Simulation summary

| Crystal | Space group | Functional | Result |
|---|---|---|---|
| monoclinic Mg₂Hg₂Se₃S | No. 6 | r2SCAN meta-GGA | GH 15.96 GPa; Young's modulus E in the Hill approximation 43.42 GPa; mixing energy relative to MgHgSe₂ and MgHgS₂ in the Pmn21 structure 14.60 meV per atom; Poisson's ratio (Hill) 0.360; vL (polycrystal) 3.627 km s⁻¹; transverse sound velocity vt of the polycrystalline aggregate 1.698 km s⁻¹ |
| chalcopyrite ZnGeP2 | I-42d | r2SCAN meta-GGA | GH 55.36 GPa; Young's modulus E in the Hill approximation 136.3 GPa; c11 135.6 GPa; c12 57.43 GPa; c13 59.51 GPa; c33 135.5 GPa |
| monoclinic Ag₂SeS₃Ta₂O₁₄ | No. 6 | MACE-MPA-0+D3(BJ) (machine-learned potential) | GH 24.49 GPa; Young's modulus E in the Hill approximation 59.13 GPa; highest zone-center phonon frequency of the computed cell 934.5 cm-1; mixing energy relative to AgSe₂TaO₇ and AgS₂TaO₇ in the Cmcm structure 0.703 meV per atom; Poisson's ratio (Hill) 0.207 |
| Ba3SrTa4Ir4 | I4mm | PET-MAD-S 1.6 (machine-learned potential) | GH 28.00 GPa; Young's modulus E in the Hill approximation 69.02 GPa; highest zone-center phonon frequency of the computed cell 219.2 cm-1; mixing energy relative to SrTaIr and BaTaIr in the P4/nmm structure 4.726 meV per atom; Poisson's ratio (Hill) 0.232; vL (polycrystal) 2.861 km s⁻¹ |
| tetragonal Mg₂SeS | No. 115 | r2SCAN meta-GGA | GH 19.56 GPa; Young's modulus E in the Hill approximation 52.50 GPa; mixing energy relative to MgSe and MgS in the F4̄3m structure 7.646 meV per atom; Poisson's ratio (Hill) 0.342; vL (polycrystal) 5.469 km s⁻¹; transverse sound velocity vt of the polycrystalline aggregate 2.679 km s⁻¹ |
| hexagonal La₂Ni₂GeSi | No. 187 | MACE-MPA-0 (machine-learned potential) | GH 22.39 GPa; Young's modulus E in the Hill approximation 61.13 GPa; c11 113.7 GPa; c12 79.68 GPa; c13 50.59 GPa; c33 100.7 GPa |
| monoclinic Bi₂In₂Ga₂Se₉ | No. 12 | PET-OMat-S+D3(BJ) (machine-learned potential) | GH 18.59 GPa; Young's modulus E in the Hill approximation 47.93 GPa; highest zone-center phonon frequency of the computed cell 215.3 cm-1; Poisson's ratio (Hill) 0.290 |
| tetragonal Ba₂MgGa₇ | No. 115 | MACE-MPA-0 (machine-learned potential) | GH 27.36 GPa; Young's modulus E in the Hill approximation 67.57 GPa; c11 73.46 GPa; c12 21.10 GPa; c13 31.71 GPa; c33 66.62 GPa |